Formula; Symmetry; System; Theory; Result
4H-SiC; P6₃mc; W_{Si}, 4H polytype, charge 0, spin 1, on the quasi-cubic site of Si, about C3v symmetry, nucleus: C with 3 Si at 1.86 to 1.87 Å and 1 W at 2.02 Å, 2.02 Å from the atom with the most spin, mean of 3 alike; HSE; "isotropic ¹³C hyperfine coupling a -12.3 MHz; axial ¹³C hyperfine coupling b (A∥ = a + 2b) 0.70 MHz; net spin on the atom (in its Voronoi cell) 0.050 electrons; net s spin on the atom (in its PAW sphere) -0.004 electrons; net p spin on the atom (in its PAW sphere) -0.011 electrons"
C; Fd-3m; O on C's site, charge +1, spin 1/2, about C3v symmetry, nucleus: C with 3 C at 1.48 Å, with the most spin; PBEsol on HSE06 geometries; "isotropic ¹³C hyperfine coupling a 98.5 MHz; axial ¹³C hyperfine coupling b (A∥ = a + 2b) 69.3 MHz; net spin on the atom (in its Voronoi cell) 0.587 electrons"